AuGeAs (R3m) by r2SCAN -> volume 24 Å³ per atom
cubic perovskite caesium magnesium chloride by r2SCAN -> volume 26 Å³ per atom
Ce2N2Se (P-3m1) by DD-r²SCANH -> calculated band gap 1.7 eV
magnesium germanium nitride (MgGeN<sub>2</sub>) (R-3m), uniaxial strain ε = -1% along [11-20] by PBEsol+D3 -> energy relative to the unstrained cell 1.245 meV/atom, uniaxial stress, positive in tension -4.307 GPa
LiNa<sub>5</sub>TePo<sub>2</sub> (Imm2) by r2SCAN (remark: doubtful) -> hole mass (harmonic mean over directions) 0.580 m_e
BiTaNa<sub>2</sub>O<sub>6</sub> (R3) by r2SCAN -> electron effective mass 0.45 electron masses
Au2AgZn (P4/mmm) by HSE06 -> bulk modulus 118 GPa
Al<sub>3</sub>Ti<sub>2</sub>Hf<sub>2</sub> (P6/mmm) by HSE06 -> volume 18 Å³ per atom
WYB<sub>4</sub> (P6/mmm) by PBEsol -> formation energy -0.5 eV per atom
Sr2SSe (P4/mmm), -1.5% biaxial strain in the (110) plane by optB86b-vdW -> energy relative to the unstrained cell 5.652 meV/atom, mean in-plane stress, positive in tension -2.100 GPa
AlLa<sub>2</sub>Si (Pmc2<sub>1</sub>) by PBEsol (remark: without LO-TO splitting) -> highest zone-center phonon 332 cm⁻¹
W<sub>3</sub>Ti (P4/mmm) by HISS -> calculated band gap 0.0 eV
2H-tungsten(IV) selenide, +1.5% [11-20]/[0001] shear strain by GFN1-xTB (tight binding) (remark: doubtful: it relaxed to a cell whose proportions differ from the given one's by over 8%) -> calculated band gap 1.3 eV; vs observed: unstrained WSe2 (2H, P63/mmc): band gap 1.2 eV (bulk, indirect)
WMoNaK<sub>3</sub>O<sub>8</sub> (P3m1) by PBEsol -> formation energy -2.2 eV per atom
HgNiYGe<sub>2</sub> (I-4m2), biaxially strained by +1.5% in the (001) plane by r2SCAN -> lattice constant a 4.200 Å, lattice constant c 10.69 Å, density 8.691 g/cm³, mean distance to the nearest neighbour 2.633 Å, shortest distance from Hg to its first shell of neighbours 2.559 Å, longest distance from Hg to its first shell of neighbours 2.559 Å
PbBa<sub>2</sub>SrTeSe<sub>3</sub> (Pm) by r2SCAN -> formation energy -1.9 eV per atom
LiFeBa<sub>2</sub> (R3m) by PET-OMat-S (machine-learned potential) (remark: not the ground state) -> shear modulus (Hill average) 6.04 GPa, Young's modulus (Hill average) 15.89 GPa, elastic constant C11 28.90 GPa, elastic constant C12 10.69 GPa, elastic constant C13 8.39 GPa, elastic constant C33 18.88 GPa
Hf<sub>3</sub>Ba<sub>4</sub>O<sub>10</sub> (I4/mmm), +0.75% [100]/[001] shear strain by HSE06 -> lowest optical phonon at the zone centre (negative if imaginary) 52.26 cm⁻¹
CdBaOSe (P6<sub>3</sub>mc), biaxially strained by -0.75% in the (0001) plane by PBEsol -> volume 25 Å³ per atom
In<sub>3</sub>NPAs (Imm2) by PBEsol -> elastic Debye temperature 272.4 K
AuCa<sub>2</sub>N (R3m) by LAK -> calculated band gap 1.1 eV
Al<sub>3</sub>Rh<sub>2</sub>Ti (Pm) by HSE06 -> volume 14 Å³ per atom
GaRhSc (P-6m2) by r2SCAN -> formation energy -0.9 eV per atom
YInGa (P3m1) by PBEsol -> density of states within about 0.2 eV of the Fermi level 0.401 states/eV per atom, mean Fermi velocity 6.331 10⁵ m/s, shear modulus (Hill average) 34.17 GPa, Young's modulus (Hill average) 87.15 GPa, elastic constant C11 131.6 GPa, elastic constant C12 45.27 GPa
Ca2PtAu3 (R-3m), on the lattice of Ca2PtNi3 by LDA -> density of states within about 0.2 eV of the Fermi level 0.435 states/eV per atom
IrPbRbH<sub>6</sub> (P3m1) by PET-OMat-S (machine-learned potential) -> bulk modulus 23 GPa
NbTaW (Imma) by LDA (remark: doubtful: it includes the strain energy of another functional's geometry) -> formation energy 0.1 eV per atom
Cd<sub>2</sub>Cu<sub>2</sub>Ba<sub>2</sub>S<sub>5</sub> (C2/m), uniaxial strain ε = -2% along [001] by r2SCAN -> energy relative to the unstrained cell 1.957 meV/atom, uniaxial stress, positive in tension -1.404 GPa
SnZrMg<sub>6</sub> (Amm2) by PBEsol -> volume 22 Å³ per atom
CuNiMo (I4mm) by HISS -> calculated band gap 0.0 eV
NbMo5 (Cmmm) by optB88-vdW -> density of states within about 0.2 eV of the Fermi level 0.549 states/eV per atom
NiRuLa (Imma) by PBEsol -> lowest optical phonon at the zone centre (negative if imaginary) 89.68 cm⁻¹, electron-phonon coupling constant λ 0.413, electrons' mean free path at 300 K 4.019 nm